* Ag7In4Ga (C2/m): DFT (r2SCAN) formation energy -0.01 eV atom⁻¹
* C₁₇H₁₄O₄ (P1̄): r2SCAN+rVV10 formation energy -0.17 eV atom⁻¹
* Co₃Ga₂Ge₂ (Immm): DFT (r2SCAN) formation energy -0.09 eV atom⁻¹
* CaEuCu2Sb2 (P-3m1): DFT (r2SCAN) formation energy -0.81 eV atom⁻¹
* Ta₃Cr₈Al (P3m1): DFT (r2SCAN) formation energy 0.07 eV atom⁻¹
* La8P3S5 (R-3m): r2SCAN+rVV10 formation energy -2.27 eV atom⁻¹
* Sr₂Au₃Ga₄Si (P4̄m2): DFT (r2SCAN) formation energy -0.56 eV atom⁻¹
* Ta₅Ru (C2/m): DFT (r2SCAN) formation energy -0.23 eV atom⁻¹
* BaAgIn₂ (Cmcm): DFT (r2SCAN) formation energy -0.45 eV atom⁻¹
* MgHfRuRh (F-43m): DFT (r2SCAN) formation energy -0.66 eV atom⁻¹
* Ag₃ZnF₆ (P2₁/c): DFT (r2SCAN) formation energy -1.63 eV atom⁻¹
* K₂Co₂PaO₆ (P1): r2SCAN+U formation energy -2.19 eV atom⁻¹
* Sr₂BiPuO₆ (C2/m): DFT (r2SCAN) formation energy -2.68 eV atom⁻¹
* Ag₃Br₂Cl₄ (C2/m): r2SCAN+rVV10 formation energy -0.42 eV atom⁻¹
* KAg₂MoCl₈ (P1̄): r2SCAN+U+rVV10 formation energy -1.04 eV atom⁻¹
* Sc2CrF8 (C2/m): r2SCAN+U formation energy -3.81 eV atom⁻¹